According to PBE0-D3(BJ)//ωB97X-D3(BJ), the gas-phase oxidative addition of NH3 to Ru(dmbd)(CO)2 to give RuH(dmbd)(NH2)(CO)2 (dmbd: 2,3-dimethylbutadiene) (remark: the same calculation in ωB97M-V missed its lab check on activation energies) has an enthalpic barrier at 298 K from infinitely separated reactants along the singlet reaction path of 75.2 kJ mol⁻¹.
According to RPBE//ωB97M-V, the gas-phase reaction AlH2I → AlH + HI (remark: the same calculation in ωB97M-V missed its lab check on main-group barriers; the saddle lies below the separated products) has a transition-state enthalpy relative to reactants at 298 K, one step of 209.3 kJ mol⁻¹.
At the PBE0-D3(BJ) level, the gas-phase reaction Mg(NEt2)2 → MgH(NEt2) + EtN=CHMe (remark: not checked against measurements; the saddle lies below the separated products) shows a H_TS − H_reactants at 298 K, single step of 123.3 kJ mol⁻¹ and a ΔS‡ (298 K, 1 bar), one step of -1 J/(mol K).
At the CCSD(T)//PBE0-D3(BJ) level, the gas-phase reaction Ga(NEtMe)3 → GaH(NEtMe)2 + MeN=CHMe (remark: not checked against measurements) shows a H_TS − H_reactants at 298 K, single step of 163.5 kJ mol⁻¹.
At the PW6B95-D3(BJ)//ωB97X-D3(BJ) level, the gas-phase reaction Si(CH3)3(NHSi(CH3)3) + SiH3NHSiH3 → Si(CH3)3(N(SiH3)2) + Si(CH3)3(NH2) (second reactant: a molecular model of an imide bridge; surface modeled: silicon nitride) (remark: not checked against measurements) shows an enthalpic barrier at 298 K from infinitely separated reactants along the singlet reaction path of 127.5 kJ mol⁻¹.
According to ωB97M(2)//PBE0-D3(BJ), the gas-phase reaction SbH2(NiPr2) → SbH3 + iPrN=CMe2 (remark: not checked against measurements) has a H_TS − H_reactants at 298 K, single step of 262.0 kJ mol⁻¹.
According to PBE0-D3(BJ)//ωB97X-D3(BJ), the O-atom transfer CuCl(g) + N2O(g) → CuOCl(g) + N2(g) (remark: the same calculation in ωB97M-V missed its lab check on activation energies; spin-contaminated) has an enthalpic barrier at 298 K from infinitely separated reactants along the singlet reaction path of 95.5 kJ mol⁻¹.
According to ωB97M-V//PBE0-D3(BJ), the gas-phase reaction IrCl3 + NH3 → IrCl2(NH2) + HCl (remark: not checked against measurements; the products need a change of spin; the barrier from the reactants' complex may be much higher) has a single-step enthalpy barrier at 298 K from separated reactants of 2.8 kJ mol⁻¹, an activation Gibbs energy ΔG‡ at 298 K and 1 bar for a single step, with separated reactants as the zero of energy of 45 kJ mol⁻¹, an activation Gibbs energy ΔG‡ at 500 K and 1 bar for a single step, with separated reactants as the zero of energy of 74 kJ mol⁻¹ and an activation Gibbs energy ΔG‡ at 700 K and 1 bar for a single step, with separated reactants as the zero of energy of 102 kJ mol⁻¹.
At the optB88-vdW//ωB97M-V level, the gas-phase reaction AlH2F → AlF + H2 (remark: the same calculation in ωB97M-V missed its lab check on main-group barriers) shows a transition-state enthalpy relative to reactants at 298 K, one step of 311.9 kJ mol⁻¹.
At the ωB97M-V//PBE0-D3(BJ) level, the gas-phase reaction Al(CH3)BrCl → AlCl + CH3Br (remark: this method missed its lab check on main-group barriers; the program warned about an electronic state) shows a transition-state enthalpy relative to reactants at 298 K, one step of 419.0 kJ mol⁻¹.
According to PW6B95-D3(BJ)//ωB97X-D3(BJ), the gas-phase protolysis Rh(acac)3 + CH3OH → Rh(CH3O)(acac)2 + Hacac (Hacac: acetylacetone (enol), acac: acetylacetonate) (remark: the same calculation in ωB97M-V missed its lab check on activation energies; the saddle lies below the separated products) has an enthalpic barrier at 298 K from infinitely separated reactants along the singlet reaction path of 72.7 kJ mol⁻¹.
At the PW6B95-D3(BJ)//ωB97X-D3(BJ) level, the vapor-phase conversion of RhCl(PF3)2 and Si2H6 into RhH(PF3)2 and SiH3SiH2Cl by exchange of ligands (remark: not checked against measurements; the saddle lies below the separated products) shows an enthalpic barrier at 298 K from infinitely separated reactants along the singlet reaction path of -66.5 kJ mol⁻¹.